At the TASK level, Fe1 I4 K1 (space group P4̄, no. 81) shows a calculated E_gap of 1.68 eV. At the RS-DDH level, Ge1 Mg4 O8 Si1 (space group I4̄, no. 82) shows a calculated E_gap of 7.35 eV. According to v2-sregTM, Hg1 O1 (space group R3m, no. 160) (on the lattice of CdO) has a calculated E_gap of 0.00 eV. In experiments on unstrained Hg1 O1 (montroydite, Pnma), the band gap is 1.9 eV. At the HSE06 level, As2 Ca1 O8 Sn1 (space group C2/m, no. 12) (on the lattice of CaSnP2O8) shows a calculated E_gap of 4.71 eV.